First-principles data

Zr2Ta3Ir (R-3m); HSE06; calculated Eg: 0.00 eV
monoclinic Zn4CuAg (C2/m, #12); r2SCAN; electron-phonon mass enhancement parameter λ: 0.327; electron mean free path at 300 K: 19.81 nm
trigonal SnHf2S3Se3 (P3m1, #156); LDA (remark: doubtful: it includes the strain energy of another functional's geometry); formation enthalpy: -1.11 eV/atom
monoclinic PbSnHf2O8 (C2, #5); revTPSS (remark: doubtful: it includes the strain energy of another functional's geometry); energy relative to the composition-weighted average of HfSnO4 and HfPbO4 in their C2/c forms: 7.141 meV/atom
Hf3C2N (P-3m1), +5.4% shear strain between [0001] and [1-100]; r2SCAN+SOC; calculated Eg: 0.00 eV
Mo3Al2Cu3 (P-4m2); HSE06; calculated Eg: 0.00 eV
tetragonal PbSiGe6 (I-4, #82); LDA; calculated Eg: 0.00 eV
tetragonal GaCuCl4 (I-4, #82), +2% biaxial strain in the (001) plane, other dimensions held; PBEsol; low-frequency dielectric constant: 5.0
tetragonal HfBa2Se4 (I4/mmm, #139); HSE06; formation enthalpy: -1.96 eV/atom
orthorhombic Cu3Ag (Cmmm, #65); r2SCAN; calculated Eg: 0.00 eV
orthorhombic Pb2MgS3 (Immm, #71); r2SCAN (remark: without LO-TO splitting); highest-frequency Γ mode without LO–TO splitting: 247 1/cm
monoclinic Cu2GeO2 (C2/c, #15); r2SCAN; calculated Eg (direct): 1.722 eV